Simulation summary

CH3CH(CH3)OH(ads) → CH3C(CH3)OH(ads) + H(ads) on Ru(0001) with 0.6 nm⁻² of preadsorbed para-cymene, 1.59 nm² cell, cymene: p-cymene
functional: r2SCAN+rVV10//rev-vdW-DF2
remark: the same calculation in rev-vdW-DF2 missed its lab check on clean surfaces' barriers; the clean surface's cell may differ in width
energy of the transition state less that on the clean surface, both relative to the gas: 0.12 eV

RhH(CO)4* → Rh(CO)4* + H* on Rh(111) precovered with 6.0 CO/nm², lateral cell area: 1.01 nm²
functional: RPBE//rev-vdW-DF2
remark: the layer rearranges into a higher form than its reference, and a lower one may exist; the clean surface was searched harder than the layer; it binds differently on the clean surface; the clean surface's value is doubtful
energy of the transition state less that on the clean surface, both relative to the gas: 1.15 eV

IrH(CO)4* dissociation to Ir(CO)4* + H* on O/Ir(111) with 7.8 O atoms/nm², lateral cell area: 1.03 nm²
functional: rev-vdW-DF2
remark: this method missed its lab check on clean surfaces' barriers; the layer rearranges into a higher form than its reference, and a lower one may exist; the clean surface's value is doubtful
energy of the transition state less that on the clean surface, both relative to the gas: 2.13 eV

bond scission in (CH3)2NNH2* to give N(CH3)2* and NH2* on Mo(110) with a pre-existing C6H6 adlayer of density 1.7 nm⁻², lateral cell area: 1.75 nm²
functional: rev-vdW-DF2
remark: this method missed its lab check on clean surfaces' barriers; the clean surface's cell may differ in width
energy of the transition state less that on the clean surface, both relative to the gas: 0.31 eV